First-principles data

Crystal  Symmetry  Case  Theory  Remark  Surface energy per unit area [J/m2]
OsTlO₃ (osmium thallium oxide)  R3̄  (101̄1)-oriented surface, t_film = 9.0 Å  SCAN+rVV10  doubtful: it includes the strain energy of another functional's geometry  0.54
(110) intermetallic AgCu₃ surface  P4/mmm  t_film = 9.5 Å  MACE-MPA-0 (machine-learned potential)  -  1.11
(112̄0) V₂CGe surface  R3m  t_film = 4.4 Å  SevenNet-l3i5 (machine-learned potential)  -  2.11
Ni3Cu4  C2/m  (100) surface, 10.8 Å film  PET-OMat-S (machine-learned potential)  -  2.08
TiTa2Ru4Al  P4/mmm  (110) surface, 10.9 Å film  r2SCAN  -  2.41
Ca₂Hf₃O₈ (calcium hafnium oxide)  C2/m  (110)-oriented surface, t_film = 5.5 Å  PBEsol  -  1.18
(001) intermetallic CoNi₂Al₂ surface  I4/mmm  t_film = 14.4 Å  LDA  doubtful: it includes the strain energy of another functional's geometry  2.72
ScAuSn  P63mc  (10-10) surface, 15.7 Å film  r2SCAN+D3(BJ)-ATM  -  1.60
(110) Ag₃SiTe₄ surface  Pmn2₁  t_film = 11.3 Å  MACE-MPA-0 (machine-learned potential)  -  0.09
(001) intermetallic CaPdCd surface  Pnma  t_film = 8.4 Å  r2SCAN  -  0.97
(001) RhAsP surface  P2₁  t_film = 13.7 Å  rSCAN  doubtful: it includes the strain energy of another functional's geometry  1.15
(101) intermetallic Ta₄Nb₅Rh surface  P4/mmm  t_film = 9.6 Å  PET-MAD-S 1.6 (machine-learned potential)  -  2.72
(101̄0) intermetallic RhCo₂NiAl₄ surface  R3̄m  t_film = 5.9 Å  LDA  doubtful: it includes the strain energy of another functional's geometry  2.69
Li2CdSiS4  I-4  (100) surface, 8.4 Å film  HSE06  -  0.55
(001) IrSbAs surface  P2₁/c  t_film = 5.9 Å  r2SCAN  -  1.21
(101) intermetallic Sc₃CuAl₂ surface  P4/mmm  t_film = 9.2 Å  SevenNet-0 (machine-learned potential)  -  1.43
Ca3Zn2Si4  C2/m  (010) surface, 4.1 Å film  r2SCAN+rVV10  -  1.15
Mg₂CdZn₂Se₅ (magnesium cadmium zinc selenide)  I4̄m2  (100)-oriented surface, t_film = 6.2 Å  PBEsol  -  0.46
NaAuSe₂ (sodium gold selenide)  P2₁/c  (100)-oriented surface, t_film = 13.6 Å  MACE-MPA-0 (machine-learned potential)  -  0.26
La₃NiSi₃ (lanthanum nickel silicide)  Imm2  (010)-oriented surface, t_film = 4.3 Å  LDA  doubtful: it includes the strain energy of another functional's geometry  1.39
(101̄0) intermetallic Ti₂NiAl₃ surface  P6₃/mmc  t_film = 13.2 Å  MEAM (force field)  -  1.89
La₂CoPtGe₄ (lanthanum cobalt platinum germanide)  Amm2  (010)-oriented surface, t_film = 8.6 Å  r2SCAN  -  1.27
(100) VOF surface  Pnma  t_film = 10.5 Å  MACE-MPA-0 (machine-learned potential)  -  0.68
(101̄0) intermetallic HfZr₂Co₃ surface  P3̄m1  t_film = 7.7 Å  HISS  doubtful: it includes the strain energy of another functional's geometry  2.65